Calculated properties

An O atom (in C2H7OSi; bonded to H and Si; accepting an H bond from O, donating an H bond to O) of the adsorbed product of the step O-SiMe2(NMe2)* + H2O → O-SiMe2(OH)* + HNMe2 (earlier: SiMe2(NMe2)2 binds at O-H and loses NMe2 as HNMe2) on hydroxylated α-cristobalite SiO2(101) (single silanols, 4.9 OH/nm²) (areal coverage of 0.61 per square nanometer) was studied in PBEsol ΔSCF on r2SCAN+rVV10 geometries (remark: its lab check passed, but had no case like this; the product may have lower forms), where its EB(O 1s) (adsorbate-free surface E_vac = 0, calibrated to one experimental line) equals 538.04 eV and its ΔBE(O 1s) vs. the substrate peak equals 0.10 eV.

An O atom (bonded to 1 In and 3 Ga; 3.67 Å from the defect) at interstitial H (charge -1; as a hydroxyl; nearest metals Ga at 2.4 Å, Zn at 2.5 Å, Zn at 2.9 Å, Zn at 2.9 Å and Ga at 3.1 Å) in amorphous InGaZnO4 generated with a cooling rate of 3 K/ps was studied in r2SCAN (remark: such values missed their lab check; a learned potential made the glass; metals trap two of the electrons, and in HSE06 such forms are almost never as stable as charge +1), where its C_Q(¹⁷O) equals -3.29 MHz and its quadrupolar asymmetry equals 0.87.

The reaction CH3* + H* → CH4(g) (recombinative desorption) at the two atoms of one dimer (Ga-CH3 and P-H) on mixed-dimer (2×4) reconstruction of otherwise bare GaP(001) (slab model with a 2.36 nm² lateral cell) was studied in rev-vdW-DF2//r2SCAN+rVV10 (remark: not checked against measurements; the surface rearranged as it relaxed), where its reaction energy ΔEr to the isolated products equals 0.06 eV, its ΔE(ads. products), pre-desorption reaction energy equals -0.04 eV and its ΔE_des of the gaseous product equals 0.10 eV.

Within PBEsol (partly with r2SCAN force constants) + T-matrix and Boltzmann transport, W_Al in AlAs (aluminum arsenide) (1 × 10^20 defects per cm^3, each with charge +1 and 2 unpaired electrons, no phonon scattering by free carriers) (remark: the same calculation in r2SCAN missed its lab check on dopants that give free carriers; the defect's scattering is probably a little low; leaves out scattering by the defect's spin or reorientation) is found to have a decrease in the lattice contribution to the thermal conductivity at 300 K of 65 % and an additional thermal resistivity at 300 K of 27 m K/kW.

the reaction Ru(Me-amd)2(CO)* → Ru(Me-amd)(CO)* + Me-amd* on Ru(10-11) (Me-amd: N,N'-dimethylacetamidinate) was studied in optB88-vdW//rev-vdW-DF2 (remark: the same calculation in rev-vdW-DF2 missed its lab check), where its activation energy from the adsorbed reactant equals 0.55 eV.

Tetrakis(tert-butoxo)hafnium adsorbed on beta-Si3N4 (0001) with 6.0 OH and 6.0 NH groups per nm² (1.50 nm² periodic slab, gas held at 10 Pa) was studied in transition-state theory on rev-vdW-DF2//r2SCAN+rVV10 (remark: not checked against measurements; the slab has a lower form), where its base-10 logarithm of the equilibrium fractional coverage of the intact adsorbate at 250 °C, without reactions equals -10.1.

AlMe2Cl adsorbed on bare amorphous HfO2 (intact molecule, surface coverage 0.84 nm^-2) was studied in HSE06-D3//r2SCAN+rVV10 (remark: not checked against measurements; one small patch, and a learned potential made the glass; counts from the monomer, though the vapour can be largely dimers), where its adsorption energy, defined as E(adsorbate/surface) − E(surface) − E(free adsorbate) equals -3.41 eV.

Within r2SCAN, TiN(111)/m-HfO2(001)/TiN(111) stack with an interstitial O (in the electrode, 3.5 Å from interface 1, 6.3×10¹³ cm⁻²) (remark: one site in one model; the defect moves or rebonds away from this site; only metastable here; not checked against measurements) is found to have a formation energy with EF at the electrode Fermi level, relative to O2 molecules of -0.08 eV.

Within RPBE//rev-vdW-DF2, CH3C(O)CHCCH* → CH3CCHCCH* + O* on Mo(321) (remark: not checked against measurements) is found to have a ΔEr (each adsorbed species calculated separately) of -1.11 eV.

Zr5Sb3P (#193) (cell and coordinates from the r²SCAN meta-GGA) was studied in HSE06, where its average carrier speed at the Fermi level equals 4.08 ×10⁵ m/s.

Within rev-vdW-DF2, the band of the bend of OH bonded to Si (the lower in wavenumber of 2 such; 11 modes per cell) on 4H-SiC(0001), with one OH on each top Si atom (1.0 nm² cell) (remark: an idealized termination) is found to have an intensity-weighted mean harmonic frequency of 989 cm^-1.

A surface O atom (bonded to H, and to Al of the adsorbate; 0.4 Å below the adsorbate-free surface's top heavy atom) beside reacted AlMe3 (split into C2H7AlO (with OH from the slab, on O) and CH3 (on Si)) on OH- and H-passivated Si(100)-2×1 (one of each per dimer, OH lining one side of the row and H the other) (areal coverage of 0.85 per square nanometer) was studied in HSE06 ΔSCF on r2SCAN+rVV10 geometries (remark: its lab check passed, but had no case like this; other products may be lower), where its EB(O 1s) (adsorbate-free surface E_vac = 0, calibrated to one experimental line) equals 535.34 eV.

Within B2GP-PLYP-D3(BJ)//ωB97X-D3(BJ), the H-loss channel forming GaBr2⁻ in DEA to gaseous GaHBr2 (remark: not checked against measurements) is found to have a thermodynamic threshold (T = 0 K) of 0.01 eV.

The reaction HfCp2Cl2 → Hf(C5H5)2Cl* + Cl* (HfCp2Cl2 = dichlorobis(cyclopentadienyl)hafnium) at a full inhibitor layer of butanethiol (bound by BuSH → C4H9S* + ½ H2; 6.1 per nm²), less one molecule per cell, on bare Cu(111) slab (1.48 nm² periodic slab, gas held at 10 Pa) was studied in transition-state theory on optB88-vdW//r2SCAN+rVV10 (remark: not checked against measurements; a product has no bond to the surface, and might desorb; a surface atom is drawn up, over an unknown barrier; an unconfirmed saddle; its electronic state is in doubt; the inhibitors move aside, over an unknown barrier; the product can fall back, so it assumes a further step that takes 1 s; with estimated vibrations), where its log₁₀ of the net reaction rate per surface site (s⁻¹) at 150 °C, side reactions ignored equals -22.6, its log₁₀ of the net reaction rate per surface site (s⁻¹) at 250 °C, side reactions ignored equals -20.9 and its log₁₀ of the net reaction rate per surface site (s⁻¹) at 350 °C, side reactions ignored equals -19.6.

polar orthorhombic (Pca21) Hf0.5Zr0.5O2 with Y on 12.5% of the cation sites, Ge on 6.25% of the cation sites and compensating vacancies on 3.12% of the O sites (stress-free, one quasi-random Hf13Zr13Y4Ge2O62 cell, single domain, axis 1 the long one and 3 along the polarization as counted from fluorite) was studied in HSE06 (remark: not checked against measurements), where its piezoelectric coefficient d31 equals -2.7 pm/V, its piezoelectric coefficient d32 equals -1.2 pm/V, its piezoelectric coefficient d15 equals 0.1 pm/V and its piezoelectric coefficient d24 equals 10.8 pm/V.

The reaction Zn* + 2 F* + 2 HNMe2(g) → Zn vacancy + Zn(NMe2)2(g) + 2 HF(g) at a top Zn atom (originally bonded to 5 F) on ZnF2(110) surface (periodic surface cell, 1.65 nm² in area) was studied in r2SCAN+rVV10 (remark: this method missed its lab check on which materials etch), where its overall energy of reaction per atom etched equals 5.27 eV.

a lone nickel (Ni) atom on free-standing pristine monolayer 1H-MoS2, lattice stretched 6% in both in-plane directions was studied in HSE06+rVV10 on r2SCAN+rVV10 geometries (remark: not checked against measurements), where its energy barrier for passing through the monolayer from the landing site equals 1.24 eV.

Within PBE0-D3(BJ)//ωB97X-D3(BJ), the gas-phase ion-pair formation e⁻ + CoCp(CO)(NH3) → Co(CO)(NH3)⁺ + Cp⁻ + e⁻ (remark: not checked against measurements; a ground state's spin is unsure) is found to have a thermodynamic threshold (T = 0 K) of 6.91 eV.

Within r2SCAN, F on O's site in amorphous Ga-Zn oxide (Ga:Zn = 2:1) (charge +1, as a fluoride ion, with F bonded to Zn at 1.95 Å, Ga at 1.99 Å, Zn at 2.27 Å) (remark: a learned potential made the glass) is found to have a harmonic frequency of the defect's highest localized mode with the host clamped of 448 cm^-1 and a Bader charge q_Bader of that F of -0.80 e.

The reaction O-H* + Hf(NMe2)4 → O-Hf(NMe2)3* + HNMe2 (Hf(NMe2)4 = tetrakis(dimethylamido)hafnium) at a full inhibitor layer of aniline (bound by aniline + OH* → C6H6N* + H2O; 3.6 per nm²) on native cobalt oxide, modelled as wurtzite CoO(0001) with 5.7 bridging OH/nm² (1.40 nm² of surface per supercell) was studied in optB88-vdW//r2SCAN+rVV10 (remark: not checked against measurements; this method nearly closes the oxide's gap), where its ETS relative to the separated reactants equals 0.03 eV and its barrier height measured from the adsorbed state equals 1.06 eV.

TiN (titanium nitride) (#225) (compressed along the [110] axis, cell otherwise free to relax) was studied in r2SCAN, where its lowest normal-mode frequency of a small supercell at 14% compression strain (center-of-mass translations omitted, negative for an unstable mode) equals 5.24 THz and its lowest normal-mode frequency of a small supercell at 18% compression strain (center-of-mass translations omitted, negative for an unstable mode) equals 4.05 THz.

Within r2SCAN+rVV10, an unsupported 6-cation-layer ZrO2 (001) slab cleaved from the monoclinic P21/c phase (NH-for-O exchange at a coverage of 1 per 27 Å² on each surface) (remark: not checked against measurements; sensitive to the arrangement of H; the k-mesh can miss a band edge) is found to have an ionization energy averaged over both surfaces of 5.54 eV, an E_vac − E_CBM averaged over both faces of 2.46 eV and a calculated bandgap (counting any surface states) of 3.09 eV.

interstitial H near the interface of nitrided SiO2 on 4H-SiC(11-20) (1.5 Å into the 4H-SiC from interface 2, bonded to 1 N at charge +1, bonded to 2 Si at charge -1) was studied in TASK (remark: one site in one model; shallow levels aren't counted; its depth differs with its charge), where its q(EF = E_VBM), 4H-SiC equals 1 e and its lowest-formation-energy charge state at the 4H-SiC conduction band minimum equals -1 e.

CF3COOH adsorbate on a clean TiSi2(001) substrate (C54 phase) (intact molecule, surface coverage 0.64 nm^-2) was studied in r2SCAN+rVV10 (remark: the thin slab distorts; the surface is metastable, as it has a lower form), where its deformation energy of the surface equals 0.19 eV, its E_def(adsorbate) equals 3.48 eV, its E_int between the deformed adsorbate and surface equals -6.35 eV and its nonlocal dispersion component of E_ads equals -0.38 eV.

Within harmonic transition-state theory on rev-vdW-DF2, the Al(CH3)3Cl* fragmentation step giving Al(CH3)2Cl* + CH3* on an IrAl(110) slab with an Al/Ir mixed termination (remark: this method missed its lab check on barriers) is found to have a log10 of the forward rate coefficient in s⁻¹ at 200 °C of 12.0, a log10 of the forward rate coefficient in s⁻¹ at 300 °C of 12.1, a log10 of the forward rate coefficient in s⁻¹ at 400 °C of 12.2 and a 300 °C reverse rate constant per site at unit coverages, log10(k/s⁻¹) of 2.4.

the gas-phase ion-pair formation e⁻ + TeCl(SMe) → Te(SMe)⁺ + Cl⁻ + e⁻ was studied in PBE0-D3(BJ)//ωB97X-D3(BJ) (remark: not checked against measurements; a ground state's spin is unsure), where its thermodynamic threshold (T = 0 K) equals 7.25 eV.

Within r2SCAN-D4//ωB97X-D3(BJ), the gas-phase dissociative electron attachment e⁻ + SbCl2(NMe2) → SbCl(NMe2)⁻ + Cl (remark: not checked against measurements) is found to have a thermodynamic threshold (T = 0 K) of 2.08 eV.

Within ωB97X-D3(BJ), gaseous GeCl4(NMe3) (name: tetrachloro(trimethylamine)germanium) is found to have a distance from the Ge centre to the nearest ligand Cl atom of 2.153 Å, a maximum Ge–Cl distance (central atom to ligand) of 2.188 Å, a distance between Ge and N of 2.320 Å, a smallest Cl–Ge–Cl bond angle of 94 degrees, a largest ∠Cl–Ge–Cl of 119 degrees and a θ_min(Cl–Ge–N) of 85 degrees.

polar o-HfO2 with 9.38% of the cations replaced by Ca and 4.69% of the O sites left vacant as compensation (σ = 0, single SQS configuration, Hf29Ca3O61) was studied in r2SCAN (remark: the polar phase is strongly distorted; a more distorted form of the stress-free polar phase is lower; linear only in small fields), where its direction-averaged clamped-strain static permittivity equals 24.7, its static dielectric constant along the long a axis at fixed strain equals 20.3, its constant-strain static dielectric constant, b-axis component equals 23.9 and its static dielectric constant along the polar c axis at fixed strain equals 29.9.

the splitting of the Si-H bond of the SiGe model compound Si(GeH3)2(OH)-H by the F⁻ anion in water (extra explicit waters: 3, etchant: 1 M, mechanism: associative) was studied in ωB97M-V/C-PCM//B3LYP-D4 (remark: this method missed its lab check; no saddle was found, so a constrained structure stands in for it), where its ΔG of TS2 vs. separated reactants (Si–H cleavage, 25 °C) equals 82.3 kJ/mol.